First-principles data

* (101) surface of α-cristobalite SiO₂ with a single-silanol density of 4.9 nm⁻², surface O atom (bonded to H and Si, and to Hf of the adsorbate; 0.1 Å above the adsorbate-free surface's top heavy atom) beside the adsorbed product of the step O-H* + Hf(NEtMe)4 → O-Hf(NEtMe)3* + HNEtMe, coverage 0.61 × 10¹⁴ cm⁻²: r2SCAN ΔSCF on r2SCAN+rVV10 geometries (remark: its lab check passed, but had no case like this; the product may have lower forms) BE(O 1s) relative to E_vac of the surface prior to adsorption (single-line experimental calibration) 538.92 eV, binding energy offset of the oxygen 1s photoemission peak from the substrate's own peak 0.95 eV, initial-state O 1s chemical shift referenced to the substrate signal 0.82 eV, screening component of the substrate-referenced oxygen 1s binding-energy shift 0.13 eV
* HfO₂(1̄11) (monoclinic, hydroxylated, 2.3 terminal OH + 2.3 bridging OH + 2.3 H₂O per nm²), surface O atom (bonded to 2 H and Hf; donating an H bond to O; level with the surface's top heavy atom; one of 3 alike): r2SCAN ΔSCF on r2SCAN+rVV10 geometries (remark: its lab check passed, but had no case like this) O 1s core ionization energy (vacuum-level reference, calibrated using one measured peak) 537.98 eV, binding energy offset of the oxygen 1s photoemission peak from the substrate's own peak 3.24 eV, initial-state O 1s chemical shift referenced to the substrate signal 1.38 eV, screening component of the substrate-referenced oxygen 1s binding-energy shift 1.86 eV